We ran LC-ωPBE on tantalum niobium sulfide (TaNbS5) [C2, monoclinic] and found that its calculated bandgap energy is 5.17 eV.

We ran HSE on a (100) slab of intermetallic RuSn2 [I4/mcm, tetragonal] (thickness t = 12.7 Å) and found that its calculated bandgap energy is 0.00 eV.